DFT results

Task: estimate the r²SCAN result for Nb2Mo4Al3C3 (C2/c).
Answer: formation energy -0.33 eV per atom

Task: estimate the r²SCAN result for In$_{2}$AgCa$_{8}$ (C2/m).
Answer: interband ε2 (3 eV) 4.6 and interband ε2 (5 eV) 3.3

Q: What does r²SCAN give for barium orthogermanate (Ba$_{2}$GeO$_{4}$) (Pna2$_{1}$)?
A: The energy above hull is 0.0 meV/atom, the cohesive energy is 5.48 eV/atom and the density is 5.72 g/cm³.
When Ba2GeO4 (orthorhombic, Pnma) is measured, the density is 5.71 g/cm³.

Q: What does r2SCAN with spin–orbit coupling give for Ba2ScPaS6 (P21/c)?
A: The valence spin splitting is 0.00 meV, the valence spin splitting coefficient α is 0.00 eV Å, the conduction spin splitting is 0.00 meV and the conduction spin splitting coefficient α is 0.00 eV Å.

Q: What does r²SCAN give for Mo$_{6}$W$_{3}$Nb$_{2}$Ta (Immm)?
A: The states at the Fermi level per eV per atom of its element (Ta 5d) is 0.24, the states at the Fermi level per eV per atom of its element (Nb 4d) is 0.26, the states at the Fermi level per eV per atom of its element (W 5d) is 0.34 and the states at the Fermi level per eV per atom of its element (Mo 4d) is 0.49.

Task: estimate the r²SCAN result for MgNi2Sn4 (R-3m).
Answer: bulk modulus 77 GPa

Task: estimate the HSE result for CdPd2PtO6 (Cmmm).
Answer: calculated least direct gap 0.45 eV, calculated band gap with spin-orbit coupling 0.28 eV and calculated least direct gap with spin-orbit coupling 0.28 eV

Task: estimate the r2SCAN+rVV10 shifted to the HSE06 gap result for TbPr$_{2}$Tl$_{3}$S$_{6}$ (C2/m) (remark: 4f levels left out).
Answer: calculated onset above band gap 0.80 eV, onset of direct absorption at 10 per μm 3.77 eV, direct absorption at 589 nm 0.00 per μm and efficiency of an ideal solar cell 0.5 μm thick by direct absorption 3.5 %